When SrCa3Co in P21/m is calculated with DFT (r2SCAN), the average Bader volume of Sr is 45.6 Å³, the average Bader volume of Ca is 32.6 Å³ and the average Bader volume of Co is 39.5 Å³. We ran r²SCAN+rVV10 on Bi3Sb4Sn in Amm2 and found that its average Bader volume of Sn is 27.7 Å³, its average Bader volume of Bi is 31.4 Å³ and its average Bader volume of Sb is 33.5 Å³. We ran DFT (r2SCAN) on AlMn5V4 in P4/mmm and found that its average Bader volume of V is 11.9 Å³, its average Bader volume of Mn is 15.2 Å³ and its average Bader volume of Al is 12.3 Å³. We ran r²SCAN+rVV10 on AlTe5Y6 in C2/m and found that its average Bader volume of Y is 17.6 Å³, its average Bader volume of Al is 37.0 Å³ and its average Bader volume of Te is 40.9 Å³.